DFT results

Compound & Space group & Case & Theory & Remark & Surface energy σ [J/m2] \\
\hline
ZnCu2Sr2O2Se2 & I4/mmm, tetragonal & (100) slab, film thickness 8.1 Å & r2SCAN+D3(BJ)-ATM & - & 1.01 \\
ordered ScTe0.5Se0.5 & R-3m, rhombohedral & (10-10) slab, film thickness 11.4 Å & r²SCAN & - & 0.89 \\
Ag4Pd3 & Immm, orthorhombic & (010) slab, film thickness 9.9 Å & EAM (force field) & - & 1.22 \\
Sc3SeS2 & Immm, orthorhombic & (100) slab, film thickness 5.5 Å & GGA-PBEsol & - & 1.06 \\
HgGeSe & Pmn2_1, orthorhombic & (110) slab, film thickness 13.3 Å & DFT-LDA & doubtful: it includes the strain energy of another functional's geometry & 0.34 \\
Ti3Ca2O8 & C2/m, monoclinic & (110) slab, film thickness 15.7 Å & HSE & - & 0.88 \\
CuZr4Se4S4 & F-43m, cubic & (001) slab, film thickness 10.4 Å & r²SCAN & - & 0.48 \\
Al2CuNi3 & Cmmm, orthorhombic & (100) slab, film thickness 3.5 Å & GGA-PBEsol & - & 2.26 \\